Simulation summary

When ZnSe (cubic, F-43m) at ambient pressure is measured, a = 5.671 Å. When ZnSe (zincblende, F-43m) at ambient pressure is measured, the density is 5.27 g/cm³. With DFT (PBEsol), we obtain for zinc-blende ZnSe (F-43m) (at 1 GPa) a lattice constant a of 5.602 Å, a mass per unit volume of 5.453 g/cm³, a mean nearest-neighbour (NN) spacing of 2.426 Å, a d_min(Zn–first shell) of 2.426 Å, a distance from zinc to the furthest atom in its first coordination sphere of 2.426 Å and a change in cell volume of -1.460 %.